DFT results

Compound & Space group & Method & V/N [Å³/atom] \\
\hline
AgCuFeAlTe$_{4}$ & #25 & r2SCAN+rVV10 & 28.0 \\
Nb$_{2}$VO$_{7}$ & #1 & r2SCAN+U+rVV10 & 13.2 \\
LiNiOF & #59 & r2SCAN+U & 8.9 \\
RuPoBr$_{6}$ & #2 & r2SCAN+rVV10 & 30.8 \\